Calculated properties

HSE06 on r2SCAN geometries run on amorphous oxide with a metal composition of In:Ga:Zn = 3:1:1, Zn atom (bonded to 4 O; to 3 O without the defect; 3.65 Å from the defect) at an O vacancy (charge +2; the missing O was bonded to 3 In and 1 Zn; nearest metals In at 2.5 Å, In at 2.6 Å, Zn at 2.7 Å, In at 2.9 Å and In at 3.4 Å) (remark: such values missed their lab check; a learned potential made the glass) finished: zinc-67 quadrupolar coupling C_Q = -25.6 MHz
r²SCAN run on amorphous In-Zn oxide (In:Zn = 2:1), Zn atom (bonded to 4 O; 3.73 Å from the defect) at an O vacancy holding two H (charge 0; as two H on metals; the missing O was bonded to 4 In; nearest metals In at 2.1 Å, In at 2.3 Å, In at 2.4 Å, In at 2.8 Å and Zn at 3.7 Å) (remark: such values missed their lab check; a learned potential made the glass) finished: zinc-67 quadrupolar coupling C_Q = 25.8 MHz, η (EFG) = 0.26
HSE06 on r2SCAN geometries run on amorphous Ga-Zn oxide (Ga:Zn = 1:1), Zn atom (bonded to 4 O; 3.13 Å from the defect) at an O vacancy holding one H (charge +1; as H on metal; the missing O was bonded to 2 Ga and 1 Zn; nearest metals Ga at 1.6 Å, Ga at 2.0 Å, Zn at 2.5 Å, Zn at 3.1 Å and Zn at 3.3 Å) (remark: such values missed their lab check; a learned potential made the glass) finished: zinc-67 quadrupolar coupling C_Q = 23.8 MHz
LAK on r2SCAN geometries run on amorphous InGaZnO4 (cooled at 3 K/ps), Zn atom (bonded to 5 O at 1.96 to 2.23 Å), defect-free, quenched sample 6 (remark: such values missed their lab check; a learned potential made the glass) finished: zinc-67 quadrupolar coupling C_Q = -14.9 MHz
r2SCAN with semicore states run on amorphous In-Ga-Zn oxide (In:Ga:Zn = 4:1:1), Zn atom (bonded to 4 O at 1.94 to 2.11 Å), defect-free, quenched sample 6 (remark: such values missed their lab check; a learned potential made the glass; the sign means little, as η is near 1) finished: zinc-67 quadrupolar coupling C_Q = -17.6 MHz
r2SCAN with semicore states run on amorphous In-Zn oxide (In:Zn = 1:2), Zn atom (bonded to 4 O at 1.95 to 2.14 Å), defect-free, quenched sample 7 (remark: such values missed their lab check; a learned potential made the glass) finished: zinc-67 quadrupolar coupling C_Q = 25.1 MHz
LAK on r2SCAN geometries run on amorphous In-Ga-Zn oxide (In:Ga:Zn = 1:3:6), Zn atom (bonded to 4 O at 1.93 to 2.03 Å) (the higher in coupling of 2 such), defect-free, quenched sample 8 (remark: such values missed their lab check; a learned potential made the glass) finished: zinc-67 quadrupolar coupling C_Q = 26.3 MHz
HSE06 on r2SCAN geometries run on a-InZnO (In:Zn = 1:3), Zn atom (bonded to 4 O and 1 H; to 4 O without the defect; 1.93 Å from the defect) at interstitial H (charge -1; as H on metal; nearest metals Zn at 1.6 Å, Zn at 1.9 Å, In at 2.2 Å, Zn at 3.0 Å and Zn at 3.1 Å) (remark: such values missed their lab check; a learned potential made the glass; usually not the lowest form at this charge) finished: zinc-67 quadrupolar coupling C_Q = 24.0 MHz
HSE06 on r2SCAN geometries run on amorphous oxide with a metal composition of In:Ga:Zn = 1:2:1, Zn atom (bonded to 4 O; 3.70 Å from the defect) at interstitial H (charge -1; as H on metal; nearest metals Ga at 1.5 Å, Zn at 2.3 Å, Ga at 3.1 Å, Ga at 3.2 Å and Ga at 3.2 Å) (remark: such values missed their lab check; a learned potential made the glass; usually not the lowest form at this charge) finished: zinc-67 quadrupolar coupling C_Q = 19.9 MHz
r²SCAN run on a-GaZnO (Ga:Zn = 2:1), Zn atom (bonded to 4 O; 3.89 Å from the defect) at an O vacancy (charge 0; the missing O was bonded to 2 Ga and 2 Zn; nearest metals Zn at 1.6 Å, Zn at 1.6 Å, Ga at 1.9 Å, Ga at 2.5 Å and Ga at 3.5 Å) (remark: such values missed their lab check; a learned potential made the glass) finished: zinc-67 quadrupolar coupling C_Q = 18.7 MHz, η (EFG) = 0.23
r²SCAN run on amorphous Ga-Zn oxide (Ga:Zn = 1:5), Zn atom (bonded to 4 O; to 5 O without the defect; 2.40 Å from the defect) at an O vacancy (charge 0; the missing O was bonded to 5 Zn; nearest metals Zn at 1.9 Å, Zn at 2.0 Å, Zn at 2.1 Å, Zn at 2.4 Å and Zn at 2.6 Å) (remark: such values missed their lab check; a learned potential made the glass) finished: zinc-67 quadrupolar coupling C_Q = -16.9 MHz, η (EFG) = 0.63
r²SCAN run on a-GaZnO (Ga:Zn = 1:2), Zn atom (bonded to 4 O; 3.13 Å from the defect) at an O vacancy holding one H (charge -1; as H on metal; the missing O was bonded to 1 Ga and 3 Zn; nearest metals Ga at 1.8 Å, Zn at 2.1 Å, Zn at 2.2 Å, Zn at 2.8 Å and Zn at 3.2 Å) (remark: such values missed their lab check; a learned potential made the glass; metals trap two of the electrons, and in HSE06 such forms are almost never as stable as charge +1; the sign means little, as η is near 1) finished: zinc-67 quadrupolar coupling C_Q = -18.3 MHz, η (EFG) = 0.97
LAK on r2SCAN geometries run on amorphous In-Ga-Zn oxide (In:Ga:Zn = 1:4:1), Zn atom (bonded to 3 O and 1 H; to 4 O without the defect; 1.84 Å from the defect) at an O vacancy holding one H (charge +1; as H on metal; the missing O was bonded to 1 In, 1 Ga and 1 Zn; nearest metals Ga at 2.1 Å, Zn at 2.1 Å, In at 2.7 Å, Ga at 2.7 Å and Zn at 3.1 Å) (remark: such values missed their lab check; a learned potential made the glass) finished: zinc-67 quadrupolar coupling C_Q = 27.5 MHz
r²SCAN run on a-GaZnO (Ga:Zn = 5:1), Zn atom (bonded to 4 O; to 3 O without the defect; 2.54 Å from the defect) at interstitial H (charge -1; as a hydroxyl; nearest metals Ga at 2.4 Å, Zn at 2.5 Å, Zn at 2.5 Å, Ga at 2.6 Å and Ga at 2.7 Å) (remark: such values missed their lab check; a learned potential made the glass; metals trap two of the electrons; includes a lasting rearrangement of the glass) finished: zinc-67 quadrupolar coupling C_Q = 30.1 MHz, η (EFG) = 0.41
r2SCAN with semicore states run on amorphous oxide with a metal composition of In:Ga:Zn = 2:3:1, Zn atom (bonded to 4 O at 1.95 to 2.05 Å), no defects, quench #7 (remark: such values missed their lab check; a learned potential made the glass) finished: zinc-67 quadrupolar coupling C_Q = -12.0 MHz
HSE06 on r2SCAN geometries run on amorphous In-Ga-Zn oxide (In:Ga:Zn = 1:3:2), Zn atom (bonded to 4 O; 2.78 Å from the defect) at interstitial H (charge +1; as a hydroxyl; nearest metals Zn at 2.3 Å, Ga at 2.3 Å, Zn at 2.8 Å, Ga at 2.9 Å and Ga at 3.0 Å) (remark: such values missed their lab check; a learned potential made the glass; includes a lasting rearrangement of the glass) finished: zinc-67 quadrupolar coupling C_Q = 33.1 MHz